Formula; System; Functional; Remark; Bi 4f core-level binding energy shift relative to substitutional Bi on the Si site in charge state +1 [eV]
diamond cubic silicon; substitutional B atom neighboring a substitutional Bi atom (B_{Si}–Bi_{Si}), charge 0, atom: Bi with 1 B at 2.40 Å and 3 Si at 2.64 Å, part of the defect; PBEsol ΔSCF on r2SCAN geometries; "such values missed their lab check, which had only other elements; one k-point can split like atoms by about 0.3 eV; the frozen core may make Bi's shifts too large"; -0.36